DFT results

| crystal | case | theory | remark | result |
|---|---|---|---|---|
| am-Ga2O3 | O atom (bonded to 3 Ga; 2.97 Å from the defect) at an O vacancy holding one H (charge +1; as H on metal; the missing O was bonded to 3 Ga; nearest metals Ga at 1.7 Å, Ga at 1.9 Å, Ga at 2.8 Å, Ga at 2.9 Å and Ga at 3.2 Å) | r2SCAN | such values missed their lab check; a learned potential made the glass | quadrupole coupling C_Q of ¹⁷O 6.23 MHz; field-gradient asymmetry η 0.41 |
| amorphous ternary oxide containing indium and gallium in a mole ratio of 1 to 5 | O atom (bonded to 1 In and 2 Ga; 2.54 Å from the defect) at interstitial H (charge -1; as a hydroxyl; nearest metals Ga at 2.5 Å, Ga at 2.5 Å, Ga at 2.6 Å, Ga at 2.6 Å and Ga at 3.0 Å) | r2SCAN | such values missed their lab check; a learned potential made the glass; metals trap two of the electrons, and in HSE06 such forms are almost never as stable as charge +1; the sign means little, as η is near 1 | quadrupole coupling C_Q of ¹⁷O -5.00 MHz; field-gradient asymmetry η 0.96 |
| amorphous In-Ga-Zn-O (In:Ga:Zn = 1:3:6) | O atom (bonded to 1 Ga and 2 Zn at 1.79 to 1.96 Å), defect-free, quenched sample 5 | HSE06 on r2SCAN geometries | such values missed their lab check; a learned potential made the glass | quadrupole coupling C_Q of ¹⁷O 5.19 MHz |
| amorphous ternary oxide containing indium and zinc in a mole ratio of 1 to 1 | O atom (bonded to 3 In and 1 Zn at 2.00 to 2.64 Å), defect-free, quenched sample 6 | HSE06 on r2SCAN geometries | such values missed their lab check; a learned potential made the glass | quadrupole coupling C_Q of ¹⁷O 1.48 MHz |
| amorphous ternary oxide containing gallium and zinc in a mole ratio of 1 to 5 | O atom (neighbours Ga at 1.78 Å (which has 4 O), Ga at 1.79 Å (4 O); 3.28 Å from the defect) at an O vacancy holding one H (charge -1; as H on metal; the missing O was bonded to 2 Ga and 1 Zn; nearest metals Ga at 1.6 Å, Zn at 2.0 Å, Ga at 2.9 Å, Zn at 3.0 Å and Zn at 3.3 Å) | r2SCAN | such values missed their lab check; a learned potential made the glass; metals trap two of the electrons, and in HSE06 such forms are almost never as stable as charge +1 | quadrupole coupling C_Q of ¹⁷O -5.50 MHz; field-gradient asymmetry η 0.77 |
| amorphous ternary oxide containing indium and gallium in a mole ratio of 3 to 1 | O atom (bonded to 4 In at 2.10 to 2.46 Å), defect-free, quenched sample 5 | HSE06 on r2SCAN geometries | such values missed their lab check; a learned potential made the glass | quadrupole coupling C_Q of ¹⁷O -2.27 MHz |
| amorphous In-Ga-Zn oxide (In:Ga:Zn = 1:2:1) | O atom (bonded to 2 In, 1 Ga and 1 Zn at 1.85 to 2.33 Å), defect-free, quenched sample 8 | r2SCAN | such values missed their lab check; a learned potential made the glass; the sign means little, as η is near 1 | quadrupole coupling C_Q of ¹⁷O -2.05 MHz; field-gradient asymmetry η 0.95 |
| amorphous InGaZnO4 (cooled at 3 K/ps) | O atom (neighbours Zn at 1.97 Å (which has 4 O), In at 2.15 Å (5 O), In at 2.18 Å (3 O), Zn at 2.27 Å (5 O); 3.51 Å from the defect) at an O vacancy holding one H (charge -1; as H on metal; the missing O was bonded to 1 In, 1 Ga and 1 Zn; nearest metals Ga at 1.6 Å, In at 1.9 Å, Zn at 1.9 Å, Ga at 3.2 Å and In at 3.5 Å) | LAK on r2SCAN geometries | such values missed their lab check; a learned potential made the glass; metals trap two of the electrons, and in HSE06 such forms are almost never as stable as charge +1; includes a lasting rearrangement of the glass | quadrupole coupling C_Q of ¹⁷O 3.28 MHz; field-gradient asymmetry η 0.32 |
| amorphous In-Ga-Zn-O (In:Ga:Zn = 1:4:1) | O atom (bonded to 2 Ga and 1 Zn at 1.83 to 1.99 Å) (the lower in coupling of 2 such), defect-free, quenched sample 7 | HSE06 on r2SCAN geometries | such values missed their lab check; a learned potential made the glass | quadrupole coupling C_Q of ¹⁷O 5.39 MHz |
| amorphous In-Ga-Zn oxide (In:Ga:Zn = 5:1:3) | O atom (bonded to 2 In and 2 Zn at 2.03 to 2.32 Å), defect-free, quenched sample 6 | HSE06 on r2SCAN geometries | such values missed their lab check; a learned potential made the glass; the sign means little, as η is near 1 | quadrupole coupling C_Q of ¹⁷O 2.39 MHz |
| amorphous In-Ga-Zn-O (In:Ga:Zn = 3:2:1) | O atom (bonded to 1 In and 2 Ga; to 1 In and 3 Ga without the defect; 3.15 Å from the defect) at interstitial H (charge +1; as a hydroxyl; nearest metals Zn at 2.4 Å, In at 2.6 Å, Zn at 2.8 Å, Ga at 3.2 Å and Ga at 3.4 Å) | LAK on r2SCAN geometries | such values missed their lab check; a learned potential made the glass | quadrupole coupling C_Q of ¹⁷O 3.85 MHz |
| amorphous ternary oxide containing indium and zinc in a mole ratio of 1 to 3 | O atom (bonded to 2 In and 2 Zn at 1.95 to 2.12 Å), defect-free, quenched sample 5 | HSE06 on r2SCAN geometries | such values missed their lab check; a learned potential made the glass | quadrupole coupling C_Q of ¹⁷O -2.65 MHz |